Simulation summary

Task: estimate the r2SCAN result for a gallium dopant on a zinc site in W2Rh9Zn (P4/mmm) (site fraction 1/4).
Answer: electronic density of states near the Fermi level (within about 0.4 eV) 0.693 states/eV per atom

Task: estimate the vdW-DF3-opt1 result for Ag substituting for Pd in Ca2PtPdSn4 (Amm2) (1 in 4).
Answer: electronic density of states near the Fermi level (within about 0.4 eV) 0.352 states/eV per atom

Task: estimate the r2SCAN+SOC result for the neutral silver vacancy in Sc4Ag2ZnAl (R-3m) (supercell of 32 atoms).
Answer: electronic density of states near the Fermi level (within about 0.4 eV) 0.801 states/eV per atom

Q: What does PBEsol give for P substituting for N (site 3 of 4) in NbW4CN4 (P3m1) (8.33% P)?
A: The electronic density of states near the Fermi level (within about 0.4 eV) is 0.394 states/eV per atom.